Calculated properties

Crystal & System & Method & Remark & Cation–anion polar displacement along the film normal in cation plane 2 [Å] & Cation–anion polar displacement along the film normal in cation plane 3 [Å] & Cation–anion polar displacement along the film normal in cation plane 4 [Å] & Cation–anion polar displacement along the film normal in cation plane 5 [Å] & Cation–anion polar displacement along the film normal in cation plane 6 [Å] & Cation–anion polar displacement along the film normal in cation plane 7 [Å] \\
\hline
polar Pca2_1 Hf$_{0.5}$Zr$_{0.5}$O$_{2}$(001) slab between the Ti faces of two TiC(111) electrodes shorted together & 8 cation planes thick, ordered alloy, rock-salt TiC strained to fit the film, abrupt single-domain model, polarization counted from cubic fluorite, polarized from bottom to top, with one O moved from the film's outermost layer into the electrode at the top interface, one per 79 Å², neutral cell, planes counted from the interface that the polarization points away from & r²SCAN+rVV10 & not checked against measurements; an electrode reconstructed; the defect may be spread over several sites; the film became distorted at an interface & 0.27 & 0.27 & 0.28 & 0.27 & 0.27 & 0.22 \\
shorted metal-ferroelectric-metal structure of Pca2_1 HfO$_{2}$(001) with Mo(110) as top and bottom electrodes & 8 cation planes thick, bcc Mo strained to fit the film, abrupt single-domain model, polarization counted from cubic fluorite, with 1 O added for each outermost cation at its top interface, polarized toward the top interface, planes counted from the interface that the polarization points away from & r²SCAN+rVV10 & not checked against measurements & 0.27 & 0.29 & 0.29 & 0.29 & 0.29 & 0.29 \\
a shorted capacitor of polar (Pca21) Hf0.5Zr0.5O2 (001) between Ta-ended TaN(111) electrodes & 8 cation planes thick, ordered alloy, rock-salt TaN strained to fit the film, abrupt single-domain model, polarization counted from cubic fluorite, with 1 O added for each outermost cation at its top interface, polarized toward the top interface, planes counted from the interface that the polarization points away from & r²SCAN+rVV10 & not checked against measurements; an electrode reconstructed & 0.26 & 0.27 & 0.27 & 0.27 & 0.27 & 0.27 \\
shorted metal-ferroelectric-metal structure of Pca2_1 Hf$_{0.5}$Zr$_{0.5}$O$_{2}$(001) with Mo(110) as top and bottom electrodes & 8 cation planes thick, ordered alloy, bcc Mo strained to fit the film, abrupt single-domain model, polarization counted from cubic fluorite, with V in place of all the outermost cations and 1/2 O added for each outermost cation at its top interface, polarized toward the top interface, planes counted from the interface that the polarization points away from & r²SCAN+rVV10 & not checked against measurements & 0.30 & 0.31 & 0.31 & 0.32 & 0.32 & 0.34 \\